DFT results

Task: estimate the Boltzmann equation in r2SCAN, with Ba's mass set to 27 result for BaSr2Y6O12 (space group P-6) (temperature: 300, mass of: Ba, mass: 27.0).
Answer: relative coherence contribution to the lattice thermal conductivity at 300 K (BTE, r2SCAN, one element's mass changed) 17.63 %, r2SCAN BTE 4ph share of heat-carrying phonon scattering at T = 300 K with mass substitution on one element 8.3 %, κ-weighted median phonon MFP at 300 K with mass substitution on one element (Boltzmann transport, r2SCAN meta-GGA) 9.5 nm, κph,a (300 K, r2SCAN BTE, modified mass for one atomic species) 2.17 W/mK, κL along b at 300 K (r2SCAN, phonon BTE, modified mass for one element) 2.17 W/mK and c-axis lattice thermal conductivity at 300 K from the Boltzmann transport equation in r2SCAN with the atomic mass of one element altered 6.17 W/mK

Q: What does Boltzmann equation in r2SCAN, with Sb's mass set to 31 give for Sr2Ca2Sb2O (space group I4/mmm) (temperature: 300, mass of: Sb, mass: 31.0)?
A: The relative coherence contribution to the lattice thermal conductivity at 300 K (BTE, r2SCAN, one element's mass changed) is 4.25 %, the r2SCAN BTE 4ph share of heat-carrying phonon scattering at T = 300 K with mass substitution on one element is 13.3 %, the κ-weighted median phonon MFP at 300 K with mass substitution on one element (Boltzmann transport, r2SCAN meta-GGA) is 62.4 nm, the κph,a (300 K, r2SCAN BTE, modified mass for one atomic species) is 4.29 W/mK, the κL along b at 300 K (r2SCAN, phonon BTE, modified mass for one element) is 4.29 W/mK and the c-axis lattice thermal conductivity at 300 K from the Boltzmann transport equation in r2SCAN with the atomic mass of one element altered is 2.47 W/mK.

Q: What does Boltzmann equation in r2SCAN, with Te's mass set to 79 give for CdCu₂GeTe₂S₂ (space group No. 5) (temperature: 300, mass of: Te, mass: 79.0)?
A: The relative coherence contribution to the lattice thermal conductivity at 300 K (BTE, r2SCAN, one element's mass changed) is 2.22 %, the r2SCAN BTE 4ph share of heat-carrying phonon scattering at T = 300 K with mass substitution on one element is 12.8 %, the κ-weighted median phonon MFP at 300 K with mass substitution on one element (Boltzmann transport, r2SCAN meta-GGA) is 167.0 nm, the κph,a (300 K, r2SCAN BTE, modified mass for one atomic species) is 3.94 W/mK, the κL along b at 300 K (r2SCAN, phonon BTE, modified mass for one element) is 3.97 W/mK and the c-axis lattice thermal conductivity at 300 K from the Boltzmann transport equation in r2SCAN with the atomic mass of one element altered is 4.06 W/mK.

Q: What does Boltzmann equation in r2SCAN, with Be's mass set to 24.3 give for the copper beryllium gallium selenide CuBe₂GaSe₄ (space group No. 121) (temperature: 300, mass of: Be, mass: 24.3)?
A: The relative coherence contribution to the lattice thermal conductivity at 300 K (BTE, r2SCAN, one element's mass changed) is 1.00 %, the r2SCAN BTE 4ph share of heat-carrying phonon scattering at T = 300 K with mass substitution on one element is 10.0 %, the κ-weighted median phonon MFP at 300 K with mass substitution on one element (Boltzmann transport, r2SCAN meta-GGA) is 129.0 nm, the κph,a (300 K, r2SCAN BTE, modified mass for one atomic species) is 16.01 W/mK, the κL along b at 300 K (r2SCAN, phonon BTE, modified mass for one element) is 16.01 W/mK and the c-axis lattice thermal conductivity at 300 K from the Boltzmann transport equation in r2SCAN with the atomic mass of one element altered is 13.37 W/mK.

Task: estimate the Boltzmann equation in r2SCAN, with Mg's mass set to 65.4 result for ilmenite-type MgGeO3 (space group R-3) (temperature: 300, mass of: Mg, mass: 65.4).
Answer: relative coherence contribution to the lattice thermal conductivity at 300 K (BTE, r2SCAN, one element's mass changed) 2.12 %, r2SCAN BTE 4ph share of heat-carrying phonon scattering at T = 300 K with mass substitution on one element 3.6 %, κ-weighted median phonon MFP at 300 K with mass substitution on one element (Boltzmann transport, r2SCAN meta-GGA) 68.5 nm, κph,a (300 K, r2SCAN BTE, modified mass for one atomic species) 15.99 W/mK, κL along b at 300 K (r2SCAN, phonon BTE, modified mass for one element) 15.99 W/mK and c-axis lattice thermal conductivity at 300 K from the Boltzmann transport equation in r2SCAN with the atomic mass of one element altered 13.88 W/mK

Q: What does Boltzmann equation in r2SCAN, with Si's mass set to 69.7 give for Ga₃SiCN₃ (space group No. 156) (temperature: 300, mass of: Si, mass: 69.7)?
A: The relative coherence contribution to the lattice thermal conductivity at 300 K (BTE, r2SCAN, one element's mass changed) is 0.00 %, the r2SCAN BTE 4ph share of heat-carrying phonon scattering at T = 300 K with mass substitution on one element is 4.0 %, the κ-weighted median phonon MFP at 300 K with mass substitution on one element (Boltzmann transport, r2SCAN meta-GGA) is 414.2 nm, the κph,a (300 K, r2SCAN BTE, modified mass for one atomic species) is 202.06 W/mK, the κL along b at 300 K (r2SCAN, phonon BTE, modified mass for one element) is 202.06 W/mK and the c-axis lattice thermal conductivity at 300 K from the Boltzmann transport equation in r2SCAN with the atomic mass of one element altered is 152.09 W/mK.

Task: estimate the Boltzmann equation in r2SCAN, with Ga's mass set to 27 result for GaAlN2 (space group P3m1) (temperature: 300, mass of: Ga, mass: 27.0).
Answer: relative coherence contribution to the lattice thermal conductivity at 300 K (BTE, r2SCAN, one element's mass changed) 0.00 %, r2SCAN BTE 4ph share of heat-carrying phonon scattering at T = 300 K with mass substitution on one element 2.0 %, κ-weighted median phonon MFP at 300 K with mass substitution on one element (Boltzmann transport, r2SCAN meta-GGA) 415.8 nm, κph,a (300 K, r2SCAN BTE, modified mass for one atomic species) 292.78 W/mK, κL along b at 300 K (r2SCAN, phonon BTE, modified mass for one element) 292.78 W/mK and c-axis lattice thermal conductivity at 300 K from the Boltzmann transport equation in r2SCAN with the atomic mass of one element altered 246.50 W/mK

Q: What does Boltzmann equation in r2SCAN, with Si's mass set to 72.6 give for MgCdSi2As4 (space group I-4) (temperature: 300, mass of: Si, mass: 72.6)?
A: The relative coherence contribution to the lattice thermal conductivity at 300 K (BTE, r2SCAN, one element's mass changed) is 0.84 %, the r2SCAN BTE 4ph share of heat-carrying phonon scattering at T = 300 K with mass substitution on one element is 9.9 %, the κ-weighted median phonon MFP at 300 K with mass substitution on one element (Boltzmann transport, r2SCAN meta-GGA) is 220.8 nm, the κph,a (300 K, r2SCAN BTE, modified mass for one atomic species) is 9.56 W/mK, the κL along b at 300 K (r2SCAN, phonon BTE, modified mass for one element) is 9.56 W/mK and the c-axis lattice thermal conductivity at 300 K from the Boltzmann transport equation in r2SCAN with the atomic mass of one element altered is 9.01 W/mK.

Task: estimate the Boltzmann equation in r2SCAN+rVV10, with Cl's mass set to 126.9 result for NdYCl3 (space group C2/m) (temperature: 300, mass of: Cl, mass: 126.9).
Answer: relative coherence contribution to the lattice thermal conductivity at 300 K (BTE, r2SCAN, one element's mass changed) 4.00 %, r2SCAN BTE 4ph share of heat-carrying phonon scattering at T = 300 K with mass substitution on one element 5.7 %, κ-weighted median phonon MFP at 300 K with mass substitution on one element (Boltzmann transport, r2SCAN meta-GGA) 29.4 nm, κph,a (300 K, r2SCAN BTE, modified mass for one atomic species) 1.48 W/mK, κL along b at 300 K (r2SCAN, phonon BTE, modified mass for one element) 3.45 W/mK and c-axis lattice thermal conductivity at 300 K from the Boltzmann transport equation in r2SCAN with the atomic mass of one element altered 1.39 W/mK

Q: What does Boltzmann equation in r2SCAN, with P's mass set to 74.9 give for ZnGeAsP (space group Cc) (temperature: 300, mass of: P, mass: 74.9)?
A: The relative coherence contribution to the lattice thermal conductivity at 300 K (BTE, r2SCAN, one element's mass changed) is 0.75 %, the r2SCAN BTE 4ph share of heat-carrying phonon scattering at T = 300 K with mass substitution on one element is 7.4 %, the κ-weighted median phonon MFP at 300 K with mass substitution on one element (Boltzmann transport, r2SCAN meta-GGA) is 211.1 nm, the κph,a (300 K, r2SCAN BTE, modified mass for one atomic species) is 22.27 W/mK, the κL along b at 300 K (r2SCAN, phonon BTE, modified mass for one element) is 21.49 W/mK and the c-axis lattice thermal conductivity at 300 K from the Boltzmann transport equation in r2SCAN with the atomic mass of one element altered is 22.99 W/mK.

Q: What does Boltzmann equation in r2SCAN, with Al's mass set to 114.8 give for the lanthanum aluminum oxide La₃AlO₆ (space group No. 36) (temperature: 300, mass of: Al, mass: 114.8)?
A: The relative coherence contribution to the lattice thermal conductivity at 300 K (BTE, r2SCAN, one element's mass changed) is 12.95 %, the r2SCAN BTE 4ph share of heat-carrying phonon scattering at T = 300 K with mass substitution on one element is 6.9 %, the κ-weighted median phonon MFP at 300 K with mass substitution on one element (Boltzmann transport, r2SCAN meta-GGA) is 33.6 nm, the κph,a (300 K, r2SCAN BTE, modified mass for one atomic species) is 2.76 W/mK, the κL along b at 300 K (r2SCAN, phonon BTE, modified mass for one element) is 2.18 W/mK and the c-axis lattice thermal conductivity at 300 K from the Boltzmann transport equation in r2SCAN with the atomic mass of one element altered is 3.45 W/mK.

Q: What does Boltzmann equation in r2SCAN+rVV10, with Rb's mass set to 300 give for RbBiO2 (space group C2/c) (temperature: 300, mass of: Rb, mass: 300.0)?
A: The relative coherence contribution to the lattice thermal conductivity at 300 K (BTE, r2SCAN, one element's mass changed) is 6.01 %, the r2SCAN BTE 4ph share of heat-carrying phonon scattering at T = 300 K with mass substitution on one element is 10.9 %, the κ-weighted median phonon MFP at 300 K with mass substitution on one element (Boltzmann transport, r2SCAN meta-GGA) is 23.5 nm, the κph,a (300 K, r2SCAN BTE, modified mass for one atomic species) is 2.28 W/mK, the κL along b at 300 K (r2SCAN, phonon BTE, modified mass for one element) is 1.25 W/mK and the c-axis lattice thermal conductivity at 300 K from the Boltzmann transport equation in r2SCAN with the atomic mass of one element altered is 3.10 W/mK.